{"formula": "Na3ScIn2S6", "sg": "C2/m", "xc": "PBEsol", "mean interatomic distance between indium and its 6 nearest neighbouring atoms [Å]": 2.631, "mean interatomic distance between scandium and its 6 nearest neighbouring atoms [Å]": 2.601}